At the HSE06 on r²SCAN geometries level, an O atom (of a hydroxyl; neighbours Zn at 2.09 Å (which has 4 O), Ga at 2.11 Å (5 O), In at 2.15 Å (5 O); H at 0.993 Å; 0.99 Å from the defect) at interstitial H (charge +1; as a hydroxyl; nearest metals Zn at 2.5 Å, In at 2.6 Å, Zn at 2.6 Å, Ga at 2.7 Å and Zn at 2.9 Å) in low-density amorphous structure of InGaZnO₄ at 5.53 grams per cubic centimetre (remark: such values missed their lab check; a learned potential made the glass; the structure isn't a minimum in HSE06; includes a lasting rearrangement of the glass; the sign means little, as η is near 1) shows a nuclear quadrupole coupling constant C_Q of ¹⁷O of 4.64 MHz and a η (EFG) of 0.78.